Relaxed structures from a DFT study of these cases:
- tricarbonyl(trimethylenemethane)ruthenium adsorbed on a full inhibitor layer of octylphosphonic acid (bound by OctPO3H2 + OH* → PC8H18O3* + H2O; 4.1 per nm²) on amorphous SiO2 with 4.1 OH per nm²
- the reaction [C8H18O3P]* + Ru(tmm)(CO)3 → [C8H18O3P]Ru(tmm)(CO)2* + CO (Ru(tmm)(CO)3 = tricarbonyl(trimethylenemethane)ruthenium) at a full inhibitor layer of octylphosphonic acid (bound by OctPO3H2 + OH* → PC8H18O3* + H2O; 4.1 per nm²) on amorphous SiO2 with 4.1 OH per nm²
- the reaction Ru(tmm)(CO)3 → Ru(tmm)(CO)2* + CO (Ru(tmm)(CO)3 = tricarbonyl(trimethylenemethane)ruthenium) at a full inhibitor layer of octylphosphonic acid (bound by OctPO3H2 + OH* → PC8H18O3* + H2O; 4.1 per nm²) on amorphous SiO2 with 4.1 OH per nm²
- tricarbonyl(trimethylenemethane)ruthenium adsorbed on a full inhibitor layer of octylphosphonic acid (bound by OctPO3H2 + OH* → PC8H18O3* + H2O; 4.1 per nm²), less one molecule per cell, on amorphous SiO2 with 4.1 OH per nm²
- the reaction O-H* + Ru(tmm)(CO)3 → O-Ru(CO)3(tmm·H)* (Ru(tmm)(CO)3 = tricarbonyl(trimethylenemethane)ruthenium) at a full inhibitor layer of octylphosphonic acid (bound by OctPO3H2 + OH* → PC8H18O3* + H2O; 4.1 per nm²), less one molecule per cell, on amorphous SiO2 with 4.1 OH per nm²
- the reaction [C8H18O3P]* + Ru(tmm)(CO)3 → [C8H18O3P]Ru(tmm)(CO)2* + CO (Ru(tmm)(CO)3 = tricarbonyl(trimethylenemethane)ruthenium) at a full inhibitor layer of octylphosphonic acid (bound by OctPO3H2 + OH* → PC8H18O3* + H2O; 4.1 per nm²), less one molecule per cell, on amorphous SiO2 with 4.1 OH per nm²
- the reaction Ru(tmm)(CO)3 → Ru(tmm)(CO)2* + CO (Ru(tmm)(CO)3 = tricarbonyl(trimethylenemethane)ruthenium) at a full inhibitor layer of octylphosphonic acid (bound by OctPO3H2 + OH* → PC8H18O3* + H2O; 4.1 per nm²), less one molecule per cell, on amorphous SiO2 with 4.1 OH per nm²

They can include metastable forms and reference structures, such as a clean host or a free molecule. Learned potentials proposed many of the starting structures, and made any amorphous part.

A slab (C46H103O72P5RuSi29), relaxed in r2SCAN+rVV10 with the first 34 atoms held:
256
Lattice="12.0481 0 0 -0.1842 12.0409 0 0 0 35" pbc="T T F"
H 6.495 8.504 6
H 1.397 2.37 6.221
H 5.891 4.253 6.189
H 11.44 11.547 6.236
O 0.269 11.591 6.618
O 0.771 2.226 6.933
O 8.161 3.645 7.092
H 10.633 4.226 7.212
Si 6.606 3.958 7.436
Si 6.571 8.685 7.449
Si 0.771 0.764 7.654
O 7.192 10.182 7.743
H 2.94 4.14 7.884
Si 9.444 3.98 8.027
O 5.941 2.668 8.147
O 7.549 7.546 8.092
O 5.076 8.57 8.086
O 2.237 0.405 8.21
O 6.488 5.182 8.481
O 9.145 0.083 8.704
O 11.695 0.874 8.784
O 9.067 5.368 8.81
O 3.884 10.753 8.875
O 9.703 2.679 8.951
Si 7.654 6.183 8.968
Si 7.948 10.878 9.001
Si 3.326 0.06 9.346
Si 10.2 1.178 9.301
Si 4.285 9.267 9.312
O 8.806 9.659 9.647
O 2.968 8.441 9.835
O 6.863 11.426 10.101
O 5.329 9.28 10.562
O 2.308 11.819 10.685
Si 2.986 4.29 9.329
O 2.924 5.882 9.478
O 4.47 1.172 9.667
Si 5.359 2.532 9.684
O 4.37 3.764 9.976
O 1.787 3.544 10.131
O 7.353 6.424 10.549
Si 2.819 7.025 10.587
O 10.27 1.056 10.907
O 6.479 2.658 10.888
Si 9.211 9.486 11.21
O 1.378 6.841 11.314
O 11.703 3.19 11.522
O 4.142 6.999 11.543
O 10.698 10.023 11.459
Si 1.267 3.291 11.648
O 9.007 7.984 11.731
Si 7.106 11.474 11.691
O 9.012 3.161 11.77
Si 10.409 2.323 11.918
Si 4.958 8.373 11.887
Si 7.672 7.089 11.991
Si 2.003 0.303 12.127
Si 7.573 2.469 12.087
O 8.236 10.418 12.089
O 7.822 0.873 12.155
O 1.981 1.934 12.227
O 0.295 11.881 12.315
O 6.404 8.007 12.493
O 1.578 4.584 12.587
O 5.817 11.133 12.606
Si 1.065 6.119 12.747
Si 11.458 10.616 12.749
O 3.908 9.197 12.802
O 7.935 6.099 13.227
O 0.363 9.393 13.193
O 11.569 6.209 13.291
O 2.712 11.58 13.257
O 10.649 1.807 13.422
O 7.28 2.836 13.669
O 1.847 7.118 13.772
Si 3.317 10.213 13.905
O 10.45 11.197 13.905
Si 5.879 11.223 14.227
Si 1.102 8.469 14.298
Si 10.348 0.65 14.506
O 3.968 5.016 14.5
O 6.189 0.713 14.609
O 7.184 10.348 14.72
H 3.057 4.802 14.836
Si 7.884 6.488 14.848
Si 11.005 6.729 14.752
O 9.484 7.161 14.777
O 8.797 0.889 14.935
Si 7.406 1.729 14.867
O 6.205 5.949 14.885
O 2.283 9.405 14.855
O 4.552 10.61 14.865
O -0.088 7.969 15.278
O 1.506 4.586 15.477
O 7.327 7.972 15.535
P 4.923 5.547 15.616
H 2.04 11.572 15.649
H 4.322 7.852 15.739
O 11.337 0.845 15.789
H 2.039 1.854 15.787
O 11.219 5.562 15.874
P 7.485 9.433 15.944
H 9.858 9.413 15.944
H 11.505 1.793 16.026
O 8.325 5.366 15.998
O 7.12 2.293 16.376
P 0.366 4.676 16.416
H 3.1 6.8 16.439
C 4.179 6.987 16.393
C 9.089 9.841 16.589
H 9.185 10.93 16.553
O 11.676 3.334 16.69
O 5.148 4.5 16.689
C 2.192 11.46 16.711
C 2.17 1.787 16.862
H 10.64 3.479 17.029
O 6.426 9.691 17.027
H 2.51 10.494 17.072
H 6.261 10.703 17.227
O 6.283 0.064 17.341
C 2.689 0.603 17.422
H 2.313 2.717 17.379
H 5.013 3.073 17.379
O 9.382 3.584 17.405
P 8.561 4.838 17.442
H 6.341 4.614 17.488
P 6.503 1.51 17.626
H 5.827 7.391 17.728
Ru 0.668 0.319 17.777
H 1.085 6.466 17.789
C 4.744 7.245 17.79
O 5.172 2.256 17.933
H 4.223 9.333 17.857
H 2.812 4.603 17.975
C 0.825 5.42 17.993
H 10.162 6.529 17.998
C 9.161 9.341 18.045
O 7.172 4.658 18.108
H 8.46 8.516 18.17
H 10.152 8.937 18.247
H 4.596 6.354 18.403
C 9.324 6.051 18.51
C 4.125 8.446 18.489
C 0.132 10.685 18.512
H -0.059 5.429 18.632
H 3.047 8.282 18.627
C 1.977 4.687 18.679
H 8.571 6.813 18.705
H 7.852 10.874 18.739
C 2.507 0.488 18.849
H 8.539 1.238 18.78
H 1.653 3.668 18.912
C 11.699 1.373 18.973
C 7.58 1.7 19.035
O 0.21 9.642 19.014
C 8.785 10.409 19.062
H 9.543 11.201 19.051
H 7.765 2.758 19.193
H 2.629 11.616 19.339
H 2.594 1.386 19.45
H 4.497 4.666 19.543
H 10.387 4.547 19.652
H 5.861 8.838 19.692
O 11.196 1.976 19.822
C 9.769 5.43 19.84
H 2.697 6.388 19.803
C 4.781 8.703 19.84
C 2.505 5.32 19.961
H 4.438 10.812 19.967
H 6.631 0.039 20.05
H 11.307 6.917 20.093
C 6.968 1.053 20.285
C 3.799 4.632 20.387
H 8.888 5.068 20.38
H 8.307 8.811 20.444
H 4.671 7.815 20.472
C 8.611 9.866 20.485
H 6.074 1.615 20.578
H 3.61 3.564 20.553
H 3.12 9.836 20.595
C 4.215 9.917 20.561
H 6.316 5.811 20.653
C 10.538 6.426 20.704
H 1.755 5.256 20.755
H 9.867 7.225 21.033
H 10.672 9.433 21
H 7.776 10.383 20.965
H 8.875 0.506 21.107
H 6.286 4.152 21.194
H 8.66 3.014 21.25
C 9.829 10.013 21.388
H 10.158 11.06 21.372
C 7.957 0.993 21.45
C 6.007 5.169 21.49
H 11.726 4.863 21.571
C 4.487 5.239 21.614
H 4.174 6.281 21.726
C 11.21 5.773 21.907
H 0.847 7.105 21.857
H 4.655 0.203 22.008
C 8.323 2.345 22.048
C 4.739 10.113 21.976
H 5.836 10.141 21.964
H 7.534 0.35 22.229
H 6.775 7.699 22.346
H 7.428 2.801 22.486
H 4.161 4.731 22.53
H 7.845 5.407 22.574
H 10.45 5.434 22.622
C 0.164 6.685 22.607
H 4.469 9.245 22.591
C 4.211 11.382 22.633
H 10.312 1.807 22.674
C 6.774 5.567 22.746
H 3.115 11.344 22.654
C 9.537 9.604 22.825
H 9.405 8.515 22.881
H 11.686 7.538 23.046
C 9.417 2.268 23.11
H 8.576 10.033 23.141
H 1.36 5.025 23.24
C 6.541 7.013 23.166
H 9.709 3.288 23.39
H 2.816 7.032 23.365
H 5.501 7.184 23.45
H 11.6 9.756 23.405
H 6.498 4.896 23.569
C 0.983 5.96 23.671
C 10.62 10.039 23.803
H 10.626 11.133 23.859
H 7.165 7.29 24.018
C 4.747 11.588 24.042
H 5.838 11.662 24.042
H 8.814 0.466 24.149
C 2.167 6.763 24.206
H 1.267 8.74 24.319
C 9.016 1.52 24.376
H 4.536 0.459 24.493
H 0.33 5.668 24.503
H 4.476 10.75 24.691
H 8.073 1.933 24.757
H 2.767 6.119 24.858
C 1.778 8.024 24.965
H 11.016 1.182 25.088
H 10.523 8.355 25.162
C 10.429 9.444 25.19
H 2.658 8.524 25.376
C 10.077 1.6 25.468
H 9.434 9.676 25.579
H 10.283 2.653 25.687
H 1.107 7.792 25.796
H 11.164 9.824 25.902
H 9.295 11.862 26.552
C 9.67 0.878 26.745
H 8.756 1.308 27.161
H 10.446 0.942 27.51

A slab (C40H97O70P5Si29), relaxed in r2SCAN+rVV10 with the first 34 atoms held:
241
Lattice="12.0481 0 0 -0.1842 12.0409 0 0 0 35" pbc="T T F"
H 6.495 8.504 6
H 1.397 2.37 6.221
H 5.891 4.253 6.189
H 11.44 11.547 6.236
O 0.269 11.591 6.618
O 0.771 2.226 6.933
O 8.161 3.645 7.092
H 10.633 4.226 7.212
Si 6.606 3.958 7.436
Si 6.571 8.685 7.449
Si 0.771 0.764 7.654
O 7.192 10.182 7.743
H 2.94 4.14 7.884
Si 9.444 3.98 8.027
O 5.941 2.668 8.147
O 7.549 7.546 8.092
O 5.076 8.57 8.086
O 2.237 0.405 8.21
O 6.488 5.182 8.481
O 9.145 0.083 8.704
O 11.695 0.874 8.784
O 9.067 5.368 8.81
O 3.884 10.753 8.875
O 9.703 2.679 8.951
Si 7.654 6.183 8.968
Si 7.948 10.878 9.001
Si 3.326 0.06 9.346
Si 10.2 1.178 9.301
Si 4.285 9.267 9.312
O 8.806 9.659 9.647
O 2.968 8.441 9.835
O 6.863 11.426 10.101
O 5.329 9.28 10.562
O 2.308 11.819 10.685
Si 3.009 4.289 9.326
O 2.997 5.886 9.442
O 4.475 1.167 9.666
Si 5.366 2.521 9.679
O 4.384 3.754 9.986
O 1.807 3.572 10.144
O 7.387 6.414 10.571
Si 2.841 7.013 10.555
O 10.296 1.065 10.903
O 6.499 2.65 10.87
O 1.387 6.794 11.239
Si 9.217 9.469 11.2
O 10.721 9.989 11.38
O 11.733 3.218 11.527
O 4.125 7.005 11.56
Si 1.299 3.287 11.662
Si 7.104 11.453 11.697
O 9.038 3.156 11.761
O 9.024 7.979 11.753
Si 10.447 2.331 11.915
Si 4.945 8.386 11.894
Si 7.608 2.444 12.045
Si 7.685 7.087 12.036
Si 2.005 0.288 12.134
O 7.844 0.854 12.128
O 8.226 10.386 12.081
O 1.991 1.918 12.218
O 0.308 11.839 12.297
O 6.384 7.994 12.47
O 1.663 4.573 12.608
O 5.82 11.147 12.639
Si 1.099 6.099 12.676
Si 11.44 10.586 12.691
O 3.908 9.192 12.848
O 11.596 6.125 13.182
O 0.284 9.348 13.22
O 7.955 6.189 13.331
O 2.709 11.571 13.267
O 10.693 1.801 13.401
O 7.264 2.812 13.624
O 1.837 7.121 13.717
O 10.353 11.167 13.744
Si 3.286 10.211 13.942
H 5.621 3.509 14.206
Si 1.052 8.434 14.305
Si 5.854 11.264 14.265
Si 10.376 0.606 14.444
H 4.732 6.766 14.513
O 6.166 0.76 14.635
O 8.81 0.832 14.827
Si 7.462 1.699 14.836
Si 11.239 6.367 14.766
O 7.19 10.46 14.781
O 4.964 3.749 14.884
O 2.204 9.426 14.879
O 4.524 10.633 14.899
Si 8.036 6.439 15.03
O 7.415 8.034 14.986
O 9.685 6.342 15.071
H 3.405 5.894 15.239
O -0.117 7.79 15.246
O 6.894 5.235 15.267
H 9.866 9.85 15.439
C 4.391 6.318 15.451
O -0.013 5.226 15.608
O 11.366 0.607 15.694
H 11.955 1.416 15.777
O 0.682 2.791 15.757
P 5.459 4.936 15.796
P 7.591 9.34 15.775
O 10.343 3.444 16.222
H 4.19 8.33 16.186
O 7.303 2.302 16.345
P 11.847 3.828 16.34
C 9.269 9.552 16.303
C 4.309 7.33 16.602
H 9.601 8.551 16.59
O 8.053 6.681 16.829
H 9.723 3.928 16.899
H 2.209 7.12 16.998
O 6.63 9.447 16.985
O 5.408 4.563 17.249
H 5.246 7.354 17.167
H 6.495 10.419 17.245
H 9.201 11.534 17.179
H 2.782 11.924 17.189
H 11.544 10.854 17.311
O 6.478 12.024 17.332
C 9.434 10.511 17.485
P 6.757 1.446 17.595
C 3.154 7.031 17.552
H 2.367 9.62 17.633
H 5.316 3.054 17.669
O 5.369 2.076 17.914
O 8.98 4.569 17.936
H 3.224 5.989 17.881
H 2.699 1.402 18.018
C 0.221 4.235 18.031
H 1.275 4.535 17.986
H 4.081 9.717 17.967
H 1.495 0.112 18.133
C 2.567 0.323 18.106
P 8.366 5.918 18.133
C 10.845 10.46 18.053
H 11.126 9.415 18.241
H 11.696 5.113 18.342
H 8.713 10.244 18.263
H 10.313 7.133 18.391
C 3.118 9.438 18.41
H 0.324 2.137 18.538
H 6.33 5.377 18.451
H 8.856 1.407 18.662
C 3.122 7.954 18.767
C 7.875 1.822 18.927
H 7.996 2.907 18.965
C 0.037 3.08 19.014
O 7.035 5.84 18.975
C 9.467 6.969 19.073
H 10.906 0.252 19.186
H 8.994 7.945 19.215
H 4.176 11.976 19.212
H 11.023 2.994 19.273
C 3.099 11.819 19.338
H 2.229 7.728 19.363
H 3.983 7.738 19.411
C 10.964 11.238 19.359
C 2.846 10.336 19.61
H -0.036 11.224 19.674
H 1.808 10.183 19.936
H 1.937 3.273 19.987
H 0.032 6.704 20.036
H 7.274 0.176 20.198
H 2.993 0.357 20.223
C 7.37 1.266 20.259
C 0.877 3.274 20.271
H 10.101 5.308 20.315
H 9.904 9.607 20.287
C 9.986 6.394 20.398
H 3.476 10.015 20.45
H 6.364 1.652 20.453
C 10.106 10.664 20.494
H 9.124 11.147 20.529
H 0.678 4.265 20.699
H 11.264 8.109 20.679
C 11.329 7.019 20.774
H 0.749 1.215 20.857
H 9.296 1.262 21.227
H 9.248 6.57 21.186
C 0.634 2.201 21.321
C 8.283 1.639 21.42
H 8.371 2.732 21.476
H 11.639 2.257 21.663
H 1.88 6.88 21.726
H 11.784 10.324 21.78
C 10.778 10.761 21.855
H 10.935 11.812 22.123
H 2.604 2.257 22.163
C 11.831 6.685 22.172
H 1.101 8.371 22.209
H 11.876 5.597 22.309
C 1.153 7.299 22.434
C 1.569 2.298 22.521
H 7.685 0.002 22.677
C 7.778 1.094 22.747
H 9.789 9.03 22.652
H 6.761 1.465 22.928
H 11.114 7.057 22.915
H 1.448 3.277 23.004
H 2.832 9.573 22.979
C 10.021 10.054 22.97
H 1.468 0.219 23.058
H 9.055 10.547 23.131
H 3.761 7.278 23.399
C 1.325 1.194 23.542
H 9.688 1.127 23.735
H 0.272 1.226 23.849
H 3.884 0.198 23.913
C 8.661 1.458 23.933
H 4.09 1.952 23.916
C 1.666 7.092 23.853
H 8.706 2.552 24.025
C 3.072 9.232 23.989
H 1.713 6.017 24.061
C 3.042 7.711 24.104
H 11.76 9.495 24.13
H 4.061 9.624 24.237
C 10.812 10.023 24.27
C 3.697 1.108 24.489
H 0.945 7.509 24.566
H 11.05 11.036 24.606
H 2.352 9.693 24.673
C 2.209 1.267 24.784
H 3.382 7.423 25.103
H 10.265 9.524 25.072
C 8.161 0.863 25.247
H 8.129 11.817 25.233
H 7.076 1.016 25.311
H 2.037 2.221 25.297
H 4.275 1.042 25.413
H 1.899 0.484 25.484
H 10.839 1.714 25.716
H 10.568 0.179 26.54
C 8.817 1.461 26.489
H 8.601 2.535 26.518
C 10.325 1.244 26.558
H 8.351 1.033 27.382
H 10.744 1.667 27.473

A slab (C47H103O73P5RuSi29), relaxed in r2SCAN+rVV10 with the first 34 atoms held:
258
Lattice="12.0481 0 0 -0.1842 12.0409 0 0 0 35" pbc="T T F"
H 6.495 8.504 6
H 1.397 2.37 6.221
H 5.891 4.253 6.189
H 11.44 11.547 6.236
O 0.269 11.591 6.618
O 0.771 2.226 6.933
O 8.161 3.645 7.092
H 10.633 4.226 7.212
Si 6.606 3.958 7.436
Si 6.571 8.685 7.449
Si 0.771 0.764 7.654
O 7.192 10.182 7.743
H 2.94 4.14 7.884
Si 9.444 3.98 8.027
O 5.941 2.668 8.148
O 7.549 7.546 8.092
O 5.076 8.57 8.086
O 2.237 0.405 8.21
O 6.488 5.182 8.481
O 9.145 0.083 8.704
O 11.695 0.874 8.784
O 9.067 5.368 8.81
O 3.884 10.753 8.875
O 9.703 2.679 8.951
Si 7.654 6.183 8.968
Si 7.948 10.878 9.001
Si 3.326 0.06 9.346
Si 10.2 1.178 9.301
Si 4.285 9.267 9.312
O 8.806 9.659 9.647
O 2.968 8.441 9.835
O 6.863 11.426 10.101
O 5.329 9.28 10.562
O 2.308 11.819 10.685
Si 3.005 4.288 9.326
O 2.989 5.885 9.445
O 4.474 1.168 9.666
Si 5.364 2.523 9.678
O 4.381 3.756 9.986
O 1.803 3.569 10.141
O 7.394 6.414 10.575
Si 2.84 7.015 10.557
O 10.298 1.068 10.902
O 6.495 2.654 10.869
O 1.387 6.801 11.248
Si 9.222 9.471 11.198
O 10.727 9.992 11.367
O 11.73 3.225 11.527
O 4.126 7.004 11.559
Si 1.296 3.288 11.659
Si 7.109 11.456 11.697
O 9.035 3.161 11.758
O 9.029 7.983 11.756
Si 10.444 2.335 11.912
Si 4.948 8.384 11.893
Si 7.604 2.45 12.045
Si 7.693 7.089 12.041
Si 2.011 0.291 12.135
O 7.844 0.86 12.124
O 8.232 10.39 12.078
O 1.989 1.92 12.216
O 0.318 11.831 12.309
O 6.387 7.99 12.474
O 1.67 4.572 12.605
O 5.827 11.149 12.642
Si 1.106 6.096 12.682
Si 11.443 10.578 12.684
O 3.91 9.192 12.843
O 11.607 6.109 13.203
O 0.273 9.329 13.212
O 7.971 6.201 13.345
O 2.73 11.585 13.262
O 10.69 1.799 13.393
O 7.256 2.817 13.622
O 1.849 7.12 13.722
O 10.349 11.16 13.729
Si 3.296 10.219 13.935
H 5.558 3.571 14.325
Si 1.057 8.435 14.302
Si 5.867 11.264 14.268
Si 10.377 0.599 14.429
O 6.174 0.761 14.639
H 5.143 7.028 14.748
O 8.813 0.824 14.818
Si 7.471 1.704 14.829
Si 11.262 6.359 14.789
O 7.206 10.456 14.771
H 3.685 6.09 14.936
O 2.199 9.446 14.86
O 4.536 10.627 14.896
Si 8.071 6.447 15.041
O 7.45 8.034 15.005
O 4.972 3.813 15.062
O 9.707 6.334 15.106
O 6.971 5.221 15.316
O -0.101 7.787 15.253
H 9.881 9.846 15.403
C 4.554 6.466 15.48
O 0.702 2.781 15.642
O -0.004 5.222 15.645
O 11.38 0.596 15.669
H 11.98 1.397 15.721
P 7.62 9.353 15.78
P 5.536 5.025 15.904
O 10.381 3.397 16.21
H 3.888 8.351 16.208
O 7.339 2.319 16.333
P 11.889 3.784 16.308
C 9.309 9.54 16.281
H 9.627 8.523 16.524
H 2.193 6.371 16.577
C 4.096 7.369 16.633
H 9.758 3.883 16.871
O 8.073 6.714 16.892
O 6.648 9.46 16.98
H 11.673 10.739 17.143
H 6.521 10.436 17.243
H 9.361 11.487 17.24
C 2.839 6.844 17.327
H 1.497 8.526 17.31
O 6.541 12.033 17.305
O 5.498 4.697 17.368
H 4.903 7.524 17.355
H 3.612 10.074 17.458
C 9.578 10.445 17.487
P 6.89 1.44 17.604
H 5.489 3.076 17.791
H 1.364 4.422 17.928
O 8.957 4.53 17.888
C 11.036 10.309 17.92
O 5.545 2.111 18.039
C 0.315 4.112 17.999
H 3.12 6.044 18.019
H 11.29 9.244 17.987
P 8.467 5.914 18.146
C 2.007 7.906 18.054
H 2.126 10.69 18.132
H 8.91 10.164 18.305
H 9.088 1.404 18.431
H 11.802 4.977 18.363
H 10.532 6.936 18.37
C 3.074 10.206 18.402
H 0.463 2 18.46
H 6.415 5.47 18.527
H 1.21 7.383 18.594
H 4.149 0.073 18.791
C 8.127 1.729 18.848
H 8.201 2.809 18.999
C 0.182 2.933 18.962
C 2.765 8.839 19.015
O 7.151 5.875 19.076
C 9.683 6.851 19.062
H 9.312 7.864 19.23
H 11.104 12.028 19.229
H 11.181 2.827 19.265
H 3.696 8.373 19.347
C 11.337 10.957 19.268
C 3.885 11.146 19.291
H 4.912 10.773 19.369
H 0.368 10.891 19.443
H 4.818 3.769 19.793
H 4.118 6.156 19.846
C 6.311 8.752 19.778
H 2.122 3.085 19.86
H 2.162 8.984 19.918
O 7.285 9.278 20.009
H 7.527 11.973 19.988
C 7.813 1.009 20.159
C 1.074 3.14 20.183
H 10.081 5.079 20.233
H 10.476 9.23 20.209
H 0.212 6.217 20.278
C 10.097 6.167 20.369
C 10.609 10.292 20.437
H 6.844 1.356 20.534
H 0.933 4.156 20.57
H 9.597 10.694 20.551
C 3.325 11.344 20.694
H 2.281 11.67 20.663
C 5.046 3.847 20.848
H 9.819 0.784 20.914
H 0.882 1.125 20.906
C 4.327 6.164 20.909
C 11.454 6.561 20.938
H 11.553 7.65 20.994
H 9.331 6.385 21.115
H 4.074 0.065 21.236
C 8.883 1.272 21.212
H 9.101 2.343 21.244
C 0.842 2.144 21.308
H 3.363 10.425 21.286
H 5.265 2.917 21.359
Ru 6.449 5.546 21.365
H 3.99 7.035 21.458
C 4.49 4.927 21.591
H 11.878 2.272 21.715
H 0.294 9.939 21.657
C 11.348 10.397 21.764
H 2.869 2.184 21.981
H 11.535 11.45 22.006
C 7.847 4.603 22.181
C 7.011 7.139 22.185
H 11.452 4.878 22.281
C 11.619 5.962 22.329
C 1.873 2.292 22.42
H 1.714 5.728 22.436
C 8.469 0.8 22.599
H 10.367 8.696 22.641
H 8.018 11.777 22.56
H 1.831 3.315 22.82
O 7.273 8.05 22.841
H 7.553 1.33 22.894
O 8.604 4.095 22.888
C 5.059 5.071 22.913
H 1.134 7.307 22.933
C 10.602 9.731 22.914
C 0.913 6.234 22.991
H 10.82 6.351 22.973
H 9.633 10.223 23.048
H 1.747 0.277 23.162
H 10.451 0.49 23.381
H 4.493 1.811 23.467
H 5.3 4.175 23.474
H 4.769 5.927 23.51
C 1.693 1.299 23.561
C 9.537 1.026 23.661
H 9.799 2.088 23.684
H 4.219 0.117 23.868
H 0.684 1.413 23.975
H 0.281 9.217 24.121
H 3.078 7.607 24.168
C 11.382 9.755 24.22
C 4.148 1.137 24.254
C 0.914 5.771 24.446
H 0.535 4.742 24.485
H 11.62 10.78 24.516
H 2.955 5.133 24.615
C 2.719 1.458 24.682
H 0.196 6.381 25.01
H 10.819 9.294 25.034
C 9.102 0.585 25.052
H 4.844 1.226 25.091
H 2.671 2.483 25.068
C 2.276 5.822 25.13
H 8.737 11.543 25.055
C 2.892 7.216 25.172
H 8.141 1.055 25.296
H 2.441 0.804 25.514
H 3.844 7.215 25.706
H 2.228 7.921 25.679
H 11.086 0.493 25.881
C 10.115 0.932 26.138
H 10.265 2.017 26.152
H 2.176 5.442 26.152
C 9.685 0.451 27.518
H 9.379 11.407 27.531
H 8.727 0.893 27.803
H 10.416 0.714 28.284
